bare (100) face of TiN, reaction [C6H5S]* + Mo(CO)6 → [C6H5S]Mo(CO)5* + CO at a full inhibitor layer of benzenethiol (bound by PhSH → C6H5S* + ½ H2; 2.8 per nm²), 1.78 nm² surface unit cell; r²SCAN+rVV10 (remark: an unconfirmed saddle); Bader charge of the reacting S atom at the transition state: -0.40 e; Bader charge of the reacting Mo atom at the transition state: 1.47 e; Bader charge of the reacting C atom at the transition state: 1.10 e
bare W(110) surface, reaction C2H5S* + H2 → EtSH + H* at a full inhibitor layer of ethanethiol (bound by EtSH → C2H5S* + ½ H2; 6.1 per nm²), 1.48 nm² surface unit cell; r²SCAN+rVV10 (remark: an unconfirmed saddle; the saddle covers only an earlier part of the step); Bader charge of the reacting S atom at the transition state: -0.58 e